Na4Co3F12 (space group P-1) was studied in r2SCAN+U, where its energy of formation equals -2.6 eV/atom.
Within r2SCAN+rVV10, Sr2(ClO4)4·5H2O (space group C2) is found to have an energy of formation of -0.9 eV/atom.